Simulation summary

gaseous RuF3, name: ruthenium trifluoride | ωB97M-V//ωB97X-D3(BJ) | Ru 4d AO contribution to the excess-electron MO (optimized anion) 79 % | Ru 5s AO contribution to the excess-electron MO (optimized anion) 15 % | F 2p AO contribution to the excess-electron MO (optimized anion) 4 % | RMS orbital radius of the additional electron in the relaxed negative ion 1.2 Å